DFT results

Task: estimate the r2SCAN on HSE06 geometries result for a pair made of a F atom occupying a C lattice site and a vanadium atom occupying a Si lattice site in 4H-CSi (4H polytype, charge +2, spin 1, on the hexagonal site of C and the quasi-cubic site of Si, about C1 symmetry, nucleus: Si with 4 C at 1.85 to 1.91 Å, 3.1 Å from the atom with the most spin, mean of 2 alike).
Answer: Voronoi atomic spin population ρ 0.009 electrons